DFT results

KCeGeS4 (P21) | r²SCAN+rVV10 | Bader partial charge averaged over K sites 0.85 e | Bader partial charge averaged over Ce sites 1.92 e | Bader partial charge averaged over Ge sites 1.39 e | Bader partial charge averaged over S sites -1.04 e
Sc2FeGa3 (P-1, #2) | r2SCAN | Bader partial charge averaged over Sc sites 1.50 e | Bader partial charge averaged over Fe sites -0.55 e | Bader partial charge averaged over Ga sites -0.82 e
Ca3Au3Ga8 (C2/m, #12) | r2SCAN | Bader partial charge averaged over Ca sites 1.39 e | Bader partial charge averaged over Au sites -1.23 e | Bader partial charge averaged over Ga sites -0.06 e
AgBiO3 (Cmmm) | r2SCAN | Bader partial charge averaged over Ag sites 0.97 e | Bader partial charge averaged over Bi sites 2.21 e | Bader partial charge averaged over O sites -1.06 e